First-principles data

crystal & symmetry & theory & energy of formation [eV per atom] & measured \\
\hline
half-Heusler ZrPdSn & - & r²SCAN & -0.86 & - \\
La4Cu2O & I4/mmm & r²SCAN & -0.93 & - \\
InGa3O6 & P-1 & r²SCAN & -2.02 & - \\
Na3Mg(CO3)(PO4) & P2_1/m & r2SCAN+U & -2.43 & - \\
Y4ZrN5 & I4/m & r²SCAN & -1.97 & - \\
TiV3 & Fm-3m & r²SCAN & 0.01 & - \\
CuGa3As2Te2 & P-4m2 & r2SCAN+rVV10 & -0.36 & - \\
Sc4SiS3 & I4/mmm & r²SCAN & -1.82 & - \\
Tl2HgSiSe4 & I-42m & r²SCAN & -0.48 & - \\
La3SnO6 & R-3 & HSE & -2.98 & - \\
NiGaSn & Pnma & r²SCAN & -0.19 & - \\
Cd4MnTe5 & I-4 & r2SCAN+rVV10 & -0.52 & - \\
YCo4B4 & P4_2/nmc & r²SCAN & -0.42 & - \\
SrCeH5 & Cc & r²SCAN & -0.64 & - \\
Mg3Te2Se & Cc & r2SCAN+rVV10 & -1.16 & - \\
Ta3Ge & I-4 & r²SCAN & -0.31 & - \\
Mg6TiO8 & Fm-3m & r²SCAN & -3.03 & - \\
Sr5Mn5O13 & P4/m & r²SCAN & -2.64 & - \\
MgHgSn2As4 & I-4 & r2SCAN+rVV10 & -0.22 & - \\
Ra3Bi2O6 & I4/mmm & r²SCAN & -2.11 & - \\
KAs2 & C2/m & r²SCAN & -0.46 & KAs2 (phase not stated): formation enthalpy = -0.4394 eV/atom (298 K) \\
Ti6Si2B & P-62m & r²SCAN & -0.69 & - \\
ZnVAs2S6 & C2 & r2SCAN+rVV10 & -0.44 & - \\
Co2AlGe & Fm-3m & r²SCAN & -0.27 & - \\